Within DD-PBE0 on HSE06 geometries, a substitutional Al impurity at the Si site paired with a substitutional vanadium impurity at the Si site in 4H-silicon carbide (4H polytype, charge -1, spin 1/2, on the hexagonal site of Si and the quasi-cubic site of Si, about Cs symmetry, nucleus: C with 3 Si at 1.86 to 1.88 Å and 1 V at 1.98 Å, 1.98 Å from the atom with the most spin) is found to have an isotropic ¹³C hyperfine coupling constant of -16.6 MHz, a dipolar ¹³C hyperfine coupling constant T (A∥ = a_iso + 2T) of -0.88 MHz and a Voronoi spin population of the atom of -0.008 electrons.